Calculated properties

amorphous form of Ga2O3, Ga atom (with a share of the trapped electrons; neighbours O at 1.89, 2.03, 2.04 and 2.10 Å; nearest metal Ga at 2.42 Å; 3.63 Å from the defect) at an O vacancy holding one H (charge -1; as H on metal; the missing O was bonded to 3 Ga; nearest metals Ga at 1.9 Å, Ga at 2.0 Å, Ga at 2.2 Å, Ga at 3.0 Å and Ga at 3.2 Å) by HSE06 on r2SCAN geometries (remark: such values missed their lab check; a learned potential made the glass; metals trap two of the electrons) → gallium-71 quadrupolar coupling C_Q -37.2 MHz, quadrupolar asymmetry parameter η_Q 0.65